DFT results

Ge2SSe (space group Pmc21) was studied in rev-vdW-DF2, where its average volume per atom equals 22.2 Å3/atom.

Within GGA-PBE, ordered Cs0.5Li0.5Br (space group P4/nmm) is found to have an average volume per atom of 34.6 Å3/atom.

In experiments on ZnSe0.5Te0.5 (alloy, F-43m), the band gap is 2.3 eV. Zn2SeTe (space group R3m) was studied in GLLB-SC, where its calculated min. direct gap equals 1.010 eV.

As measured, NbSi2 (P6222) has a work function of 4.19 eV (298 K). The (0001) facet of C40 NbSi2 (space group P6222) (10.9 Å film) was studied in GGA-PBE, where its work function Φ equals 3.86 eV.

Within GGA-PBEsol, the (100) facet of ordered In0.25Al0.75As (space group I4/mmm) (8.1 Å film) is found to have a work function Φ of 4.73 eV.

A 2D slab of CdCl2 (space group R-3m) (1 layer) was studied in PBEsol+D3, where its cleavage energy Ecl equals 0.25 J/m².

The (11-20) facet of AlGaInSb3 (space group P3m1) (6.6 Å film) was studied in HSE, where its IP equals 5.10 eV.

Within r²SCAN, a 2D slab of GeSb2SeTe3 (remark: doubtful) is found to have an IP of 6.03 eV.

Within GGA-PBE, the (11-20) surface of Au3AgIn (space group P3m1) (4.6 Å film) is found to have a work function Φ of 4.68 eV.

A (010) slab of ordered Ba0.5Sr0.5 (about 13 Å thick ({110} on the underlying cubic axes), with La for the outermost Ba) was studied in GGA-PBEsol, where its density of electronic states g(E) within roughly 0.2 eV on either side of the Fermi level equals 1.598 states/eV per atom.

Within GGA-PBEsol, the (10-10) surface of TiMoN2 (space group P-3m1) (4.9 Å film) is found to have a work function Φ of 4.41 eV.

Within GGA-PBE, the (110) facet of SnS2 (space group Pa-3) (9.0 Å film) is found to have an average nearest-neighbor distance of 2.422 Å, a height difference between the highest and lowest nuclei in the film of 9.190 Å and a shortest nearest-neighbor distance of 2.016 Å.

Within HSE03, the (110) surface of chalcopyrite CuGaTe2 (space group I-42d) (4.2 Å film) is found to have an electron affinity (EA) of 3.55 eV.

Within GGA-PBEsol, the (100) facet of IrRuO4 (space group P-421m) (4.5 Å film) is found to have a work function Φ of 5.84 eV.

Within GGA-PBEsol, the (11-20) facet of NiCoGe2Si2 (space group R-3m) (3.9 Å film) is found to have a surface energy σ of 1.42 J/m².

A sheet of WSSe (space group P-3m1) (2 layers) was studied in PBE+D3(BJ), where its conduction-band effective mass equals 0.58 mₑ.

Measurements on Al2O3 (phase not stated) find a mean surface energy of 0.905 J/m² (polycrystal). The (11-20) facet of Al2O3 (space group R3m) (4.5 Å film) was studied in MACE-MPA-0 (machine-learned potential), where its surface energy σ equals 1.35 J/m².

A (001) slab of In (about 12 Å thick, with Mg for the outermost In) was studied in GGA-PBE (remark: doubtful), where its density of electronic states g(E) within roughly 0.2 eV on either side of the Fermi level equals 0.420 states/eV per atom.

A neutral Al vacancy in Sc4IrCuAl2 (space group R-3m) (under +0.5% of biaxial strain in the (0001) plane ({111} on the underlying cubic axes), 32-atom cell, from the pure elements) was studied in GGA-PBE, where its formation energy equals 1.07 eV.

ordered Sn0.5Ge0.5O2 (space group I-4m2) was studied in LDA, where its calculated width of the largest electronic gap close to EF equals 1.511 eV and its calculated HOMO-LUMO gap equals 1.511 eV.

Within PET-OMAD-S+D3(BJ) (machine-learned potential), the (11-20) facet of AlGaInP3 (space group P3m1) (4.0 Å film) is found to have a surface energy σ of 0.93 J/m².

N substituting for O (N(O)) (next to 1 Ge and 2 Si) in ordered Ge0.5Si0.5O2 (space group Cmmm) (under +2% of biaxial strain in the (001) plane ({001} on the underlying tetragonal axes), 12.5% N) was studied in r²SCAN, where its total spin moment per cell equals 1 Bohr magnetons and its maximum local spin moment equals 0.628 Bohr magnetons.

Measurements on bulk RbF (Fm-3m) find a band gap of 10.0 eV (approximate value). Within GGA-PBEsol, the (001) facet of rock-salt RbF (16.8 Å film) is found to have a calculated bandgap of 5.04 eV.

In4Ni (space group Ccce) was studied in MACE-MPA-0 (machine-learned potential) (remark: without LO-TO splitting), where its ω_max(Γ) equals 171 cm-1.